According to r2SCAN+rVV10, the removal of one surface atom as Zr(g) on O/ZrN(100) with 19.1 O atoms nm⁻² adsorbed on the originally clean surface (0.84 nm² cell) (remark: not checked against measurements; a rebuilt layer, which a real surface needn't reach; an upper bound; the slab may be too thin) has a removal energy at the easiest site found, with any ligands taken from the surface of 13.87 eV. According to rev-vdW-DF2//r2SCAN+rVV10, the removal of one surface atom as Ge(g) on H-terminated Ge(110) (one H per top Ge) with 1.5 O per nm² adsorbed (1.36 nm² cell) (remark: not checked against measurements; an upper bound) has a removal energy at the easiest site found, with any ligands taken from the surface of 5.23 eV. According to r2SCAN+rVV10, the removal of one surface atom as VCl4(g) on initially bare VN(100) with 6.0 N per nm² removed and 3 Cl put in place of each (0.67 nm² cell) (remark: not checked against measurements; a rebuilt layer, which a real surface needn't reach; an upper bound; its electronic state is in doubt) has a removal energy at the easiest site found, with any ligands taken from the surface of 3.61 eV. According to r2SCAN+rVV10, the removal of one surface atom as AlBr3(g) on initially bare a-Al2O3 with 2.7 HBr adsorbed per nm² (1.11 nm² cell) (remark: not checked against measurements; a rebuilt layer, which a real surface needn't reach; an upper bound; one patch of a glass that a learned potential made) has a removal energy at the easiest site found, with any ligands taken from the surface of 7.20 eV. At the r2SCAN+rVV10 level, the removal of one surface atom as CF(g) on diamond(111), with one H on each top C atom, after replacing 18.3 H per nm² by F (0.88 nm² cell) (remark: not checked against measurements; an upper bound) shows a removal energy at the easiest site found, with any ligands taken from the surface of 9.25 eV. According to RPBE//r2SCAN+rVV10, the removal of one surface atom as ZrBr4(g) on rearranged form of bare monoclinic ZrO2(001), after adsorbing 11.2 HBr per nm² (1.07 nm² cell) (remark: not checked against measurements; a rebuilt layer, which a real surface needn't reach; an upper bound) has a removal energy at the easiest site found, with any ligands taken from the surface of -0.48 eV. According to r2SCAN+rVV10, the removal of one surface atom as SiH4(g) on initially unpassivated 4H-SiC(11-20) with 11.2 nm⁻² adsorbed H (1.07 nm² cell) (remark: not checked against measurements; an upper bound) has a removal energy at the easiest site found, with any ligands taken from the surface of 7.76 eV. At the HSE06//r2SCAN+rVV10 level, the removal of one surface atom as SiF2(g) on Si(111):F with one F on every top-layer Si atom, plus 1.7 adsorbed F per nm² (1.15 nm² cell) (remark: not checked against measurements; a rebuilt layer, which a real surface needn't reach; an upper bound) shows a removal energy at the easiest site found, with any ligands taken from the surface of 2.28 eV. According to HSE06//r2SCAN+rVV10, the removal of one surface atom as SiF3(g) on initially bare Si0.5Ge0.5(100), with buckled dimers (p(2×2)), after adsorbing 6.5 HF per nm² (1.23 nm² cell) (remark: not checked against measurements; a rebuilt layer, which a real surface needn't reach; an upper bound; one random arrangement of the alloy) has a removal energy at the easiest site found, with any ligands taken from the surface of 2.84 eV. At the rev-vdW-DF2//r2SCAN+rVV10 level, the removal of one surface atom as AuCl3(g) on initially bare Au(100), after adsorbing 5.9 Cl per nm² (1.34 nm² cell) (remark: not checked against measurements; an upper bound) shows a removal energy at the easiest site found, with any ligands taken from the surface of 4.19 eV. At the RPBE//r2SCAN+rVV10 level, the removal of one surface atom as H2O(g) on hexagonal La2O3(0001), originally bare, with an adsorbed HF density of 5.8 nm⁻² (1.20 nm² cell) (remark: not checked against measurements; a rebuilt layer, which a real surface needn't reach; an upper bound) shows a removal energy at the easiest site found, with any ligands taken from the surface of 1.51 eV. According to r2SCAN+rVV10, the removal of one surface atom as GaF(g) on F/GaAs(110) with 22.2 F atoms nm⁻² adsorbed on the originally clean surface (1.35 nm² cell) (remark: not checked against measurements; a rebuilt layer, which a real surface needn't reach; an upper bound) has a removal energy at the easiest site found, with any ligands taken from the surface of 2.77 eV. At the RPBE//r2SCAN+rVV10 level, the removal of one surface atom as CoCl3(g) on Co(0001) surface carrying 9.5 adsorbed chlorine atoms per nm², with no termination before adsorption (0.63 nm² cell) (remark: not checked against measurements; an upper bound; its electronic state is in doubt) shows a removal energy at the easiest site found, with any ligands taken from the surface of 1.64 eV. At the RPBE//r2SCAN+rVV10 level, the removal of one surface atom as WBr4(g) on W(110) surface carrying 4.7 adsorbed bromine atoms per nm², with no termination before adsorption (0.85 nm² cell) (remark: not checked against measurements; an upper bound) shows a removal energy at the easiest site found, with any ligands taken from the surface of 8.11 eV. According to HSE06//r2SCAN+rVV10, the removal of one surface atom as H2O(g) on rearranged fluorinated m-HfO2(-111) with surface F, after HF adsorption to a coverage of 3.1 nm⁻² (1.31 nm² cell) (remark: not checked against measurements; a rebuilt layer, which a real surface needn't reach; an upper bound) has a removal energy at the easiest site found, with any ligands taken from the surface of 1.03 eV. According to RPBE//r2SCAN+rVV10, the removal of one surface atom as Pd(g) on initially bare Pd(111), after adsorbing 5.1 O per nm² (0.79 nm² cell) (remark: not checked against measurements; a rebuilt layer, which a real surface needn't reach; an upper bound; its electronic state is in doubt; r2SCAN+rVV10's magnetism here may be an artefact) has a removal energy at the easiest site found, with any ligands taken from the surface of 3.52 eV. According to rev-vdW-DF2//r2SCAN+rVV10, the removal of one surface atom as SiF4(g) on reconstructed α-cristobalite SiO2(101) with NH2, after adsorbing 3.7 HF per nm² (1.63 nm² cell) (remark: not checked against measurements; an upper bound; the surface is metastable, as it has a lower form) has a removal energy at the easiest site found, with any ligands taken from the surface of 9.11 eV. At the r2SCAN+rVV10 level, the removal of one surface atom as Nb(g) on Nb(110) surface carrying 3.3 adsorbed sulfur atoms per nm², with no termination before adsorption (0.92 nm² cell) (remark: not checked against measurements; an upper bound) shows a removal energy at the easiest site found, with any ligands taken from the surface of 7.98 eV. According to RPBE//r2SCAN+rVV10, the removal of one surface atom as Rh(g) on initially bare Rh(100), after adsorbing 7.0 N per nm² (1.15 nm² cell) (remark: not checked against measurements; an upper bound; its electronic state is in doubt; r2SCAN+rVV10's magnetism here may be an artefact) has a removal energy at the easiest site found, with any ligands taken from the surface of 5.55 eV. According to rev-vdW-DF2//r2SCAN+rVV10, the removal of one surface atom as GaF3(g) on initially bare GaN(10-10) with 3.0 N per nm² removed and 3 F put in place of each (0.99 nm² cell) (remark: not checked against measurements; an upper bound) has a removal energy at the easiest site found, with any ligands taken from the surface of 3.39 eV. At the RPBE//r2SCAN+rVV10 level, the removal of one surface atom as WO2Cl2(g) on initially clean m-WO3(001) after O → 2 Cl exchange at 3.7 O sites per nm² (1.08 nm² cell) (remark: not checked against measurements; an upper bound) shows a removal energy at the easiest site found, with any ligands taken from the surface of 0.55 eV. At the RPBE//r2SCAN+rVV10 level, the removal of one surface atom as H2O(g) on Y2O3(111) (bixbyite phase, hydroxylated, 3.1 μ-OH/nm²) + 1.0 adsorbed HCl/nm² (1.94 nm² cell) (remark: not checked against measurements; a rebuilt layer, which a real surface needn't reach; an upper bound) shows a removal energy at the easiest site found, with any ligands taken from the surface of 1.44 eV. At the r2SCAN+rVV10 level, the removal of one surface atom as Ru(g) on Ru(10-10) surface carrying 4.4 adsorbed bromine atoms per nm², with no termination before adsorption (0.92 nm² cell) (remark: not checked against measurements; an upper bound; its electronic state is in doubt; r2SCAN+rVV10's magnetism here may be an artefact) shows a removal energy at the easiest site found, with any ligands taken from the surface of 7.95 eV. According to RPBE//r2SCAN+rVV10, the removal of one surface atom as NbCl(g) on initially bare NbN(100), after replacing 2.6 N per nm² by 3 Cl each (0.78 nm² cell) (remark: not checked against measurements; an upper bound) has a removal energy at the easiest site found, with any ligands taken from the surface of 5.86 eV.